{"compound": "MgAg2SnTe4", "space_group": "P-42m", "method": "r²SCAN", "density [g/cm³]": 5.367, "mean distance to the nearest neighbour [Å]": 2.790, "lattice constant a [Å]": 6.419, "lattice constant c [Å]": 6.527, "mean distance from the Te site to its 4 nearest neighbours [Å]": 2.795}
{"compound": "tetragonal Ga2AsP", "space_group": "P-4m2, no. 115", "system": "3 + 3 superlattice", "method": "r²SCAN", "density [g/cm³]": 4.746, "mean distance to the nearest neighbour [Å]": 2.402, "lattice constant a [Å]": 3.931, "lattice constant c [Å]": 16.67, "mean distance from P to its 4 nearest neighbours [Å]": 2.379, "mean distance from As to its 4 nearest neighbours [Å]": 2.435}